Formula & Case & Method & Remark & Result \\
\hline
Sc-doped polar orthorhombic (Pca2_1) ZrO2 with Sc on 6.25% of cation sites, compensating vacancies on 1.56% and uncompensated vacancies on 3.12% of the O sites & stress-free, one Zr30Sc2O61 SQS, monodomain, 1 = long axis, 3 = polarization direction with fluorite as the nonpolar reference & LDA & not checked against measurements & C11 372 GPa; C22 366 GPa; C33 346 GPa; C23 128 GPa; C13 129 GPa; C12 160 GPa \\
polar orthorhombic (Pca21) Hf0.5Zr0.5O2 with Ce on 6.25% of the cation sites & (001) film at +1% biaxial strain, one quasi-random Hf15Zr15Ce2O64 cell, single domain, axis 1 the long one and 3 along the polarization as counted from fluorite & LDA & not checked against measurements & C11 363 GPa; C22 389 GPa; C33 363 GPa; C23 130 GPa; C13 118 GPa; C12 142 GPa \\
wurtzite-structure AlN containing 8.33 at.% magnesium and 4.17 at.% vanadium relative to total cations & zero pressure, one Al42Mg4V2N48 SQS, single-domain state & r²SCAN & not checked against measurements & C11 374 GPa; C12 134 GPa; C13 108 GPa; C33 338 GPa; C44 113 GPa \\
wurtzite AlN with Y on 16.7% of the cation sites & (0001) film at -1% biaxial strain, one quasi-random Al40Y8N48 cell, single domain & PBEsol & not checked against measurements & C11 307 GPa; C12 145 GPa; C13 121 GPa; C33 284 GPa; C44 83 GPa \\
polar orthorhombic (Pca21) HfO2 with Zr on 25% of the cation sites, with the dopants filling adjacent cation planes in turn, normal to the polar phase's c axis & stress-free, Hf24Zr8O64 cell, single domain, axis 1 the long one and 3 along the polarization as counted from fluorite & PBEsol & not checked against measurements & C11 388 GPa; C22 395 GPa; C33 384 GPa; C23 130 GPa; C13 118 GPa; C12 153 GPa \\
wurtzite GaN with Sc on 41.7% of the cation sites & (0001) film at -2% biaxial strain, one quasi-random Ga28Sc20N48 cell, single domain & PBEsol & not checked against measurements & C11 275 GPa; C12 148 GPa; C13 130 GPa; C33 244 GPa; C44 60 GPa \\
wurtzite GaN with 18.8% Zn on the cation sublattice compensated by V_N on 6.25% of N sites & zero pressure, one Ga39Zn9N45 SQS, single-domain state & PBEsol & not checked against measurements; the gap is narrow, which makes responses unsure & C11 274 GPa; C12 109 GPa; C13 86 GPa; C33 299 GPa; C44 69 GPa \\
wurtzite-structure AlN containing 12.5 at.% strontium and 12.5 at.% titanium relative to total cations & zero pressure, one Al36Sr6Ti6N48 SQS, single-domain state & PBEsol & not checked against measurements & C11 272 GPa; C12 128 GPa; C13 106 GPa; C33 259 GPa; C44 78 GPa \\
wurtzite GaN with Li on 8.33% of the cation sites and Ta on 8.33% of the cation sites & stress-free, one quasi-random Ga40Li4Ta4N48 cell, single domain & r²SCAN & not checked against measurements & C11 305 GPa; C12 125 GPa; C13 90 GPa; C33 286 GPa; C44 83 GPa \\
wurtzite AlN doped with 16.7% Gd on the cation sites & (0001)-oriented film at 0% biaxial strain, single Al40Gd8N48 special quasirandom structure, monodomain & LDA & not checked against measurements & C11 307 GPa; C12 140 GPa; C13 121 GPa; C33 290 GPa; C44 88 GPa \\
polar Pca2₁ phase of Hf0.5Zr0.5O2 with 6.25 cat.% Ga and compensating vacancies on 1.56% of O sites & (111) film with εxx = εyy = +1% in the film plane, one quasirandom Hf15Zr15Ga2O63 supercell, monodomain, index 1 for the long axis, index 3 for the polarization direction relative to fluorite & LDA & not checked against measurements & C11 347 GPa; C22 385 GPa; C33 390 GPa; C23 133 GPa; C13 112 GPa; C12 139 GPa \\
Pca2₁ Hf0.5Zr0.5O2 with Al on 12.5% and Ta on 12.5% of the cation sites & stress-free, one Hf12Zr12Al4Ta4O64 SQS, monodomain, 1 = long axis, 3 = polarization direction with fluorite as the nonpolar reference & r2SCAN+rVV10 & not checked against measurements & C11 231 GPa; C22 366 GPa; C33 350 GPa; C23 114 GPa; C13 43 GPa; C12 86 GPa \\
polar orthorhombic (Pca21) Hf0.5Zr0.5O2 with Gd on 18.8% of the cation sites and compensating vacancies on 4.69% of the O sites & stress-free, one quasi-random Hf13Zr13Gd6O61 cell, single domain, axis 1 the long one and 3 along the polarization as counted from fluorite & r²SCAN & not checked against measurements; the polar phase is strongly distorted; a more distorted form of the stress-free polar phase is lower & C11 314 GPa; C22 366 GPa; C33 360 GPa; C23 130 GPa; C13 105 GPa; C12 130 GPa \\
polar Pca2₁ phase of HfO2 with 6.25 cat.% Sc and compensating vacancies on 1.56% of O sites & (001) film with εxx = εyy = -3% in the film plane, one quasirandom Hf30Sc2O63 supercell, monodomain, index 1 for the long axis, index 3 for the polarization direction relative to fluorite & r2SCAN+rVV10 & not checked against measurements & C11 487 GPa; C22 416 GPa; C33 453 GPa; C23 168 GPa; C13 156 GPa; C12 228 GPa \\
polar Pca2₁ phase of ZrO2 with 12.5 cat.% Yb and compensating vacancies on 3.12% of O sites & stress-free, one Zr28Yb4O62 SQS, monodomain, 1 = long axis, 3 = polarization direction with fluorite as the nonpolar reference & LDA & not checked against measurements; the polar phase is strongly distorted; the atoms moved further after the cell was relaxed, which leaves some stress & C11 317 GPa; C22 404 GPa; C33 377 GPa; C23 144 GPa; C13 99 GPa; C12 155 GPa \\
wurtzite AlN doped with 4.17% Lu on the cation sites & zero pressure, one Al46Lu2N48 SQS, single-domain state & PBEsol & not checked against measurements & C11 359 GPa; C12 136 GPa; C13 112 GPa; C33 329 GPa; C44 106 GPa \\